DFT results

A free-standing 1.17 nm thick (10-10) film of Pd2Al3 (P-3m1) (10 atomic layers, both faces Al-terminated) was studied in RPBE on rescaled r2SCAN geometries (remark: this method missed its lab check on elements' work functions), where its Φ equals 3.95 eV.